DFT (PBE) gives Mo2O12TeW (space group Imm2) (remark: doubtful: it includes the strain energy of another functional's geometry) a formation energy referenced to the Imma phases of WMoO6 and TeMoO6 of -2.741 meV/atom.
DFT (PBE) gives As4Ga6NP (space group Cm) a volume of 21.0 Å3/atom.